crystal & case & functional & interatomic distance d_Na–O from the defect Na, averaged over 4 adjacent O atoms [Å] & net spin magnetic moment [Bohr magnetons] \\
\hline
zincite (ZnO) & $\mathrm{Cu_{Zn}}$–$\mathrm{Na_{Zn}}$ pair, charge -1, Cs symmetry & r²SCAN & 2.192 & 1 \\